First-principles data

Calculations on AlGaNa₂Te₄ (I4̄2m) with HSE06 yield a calculated smallest direct gap of 1.503 eV.
With r²SCAN, we obtain for SbSeZn (Pmn2₁) a volume of 23.5 Å³/atom.
Calculations on CHfZr₂ (C2/c) with HSE06 yield an energy of formation of -0.49 eV/atom.
With OFR2, we obtain for CdPt (P4/mmm) a density of states within about 0.2 eV of the Fermi level of 0.275 states/eV per atom and a mean Fermi velocity of 10.18 10⁵ m/s.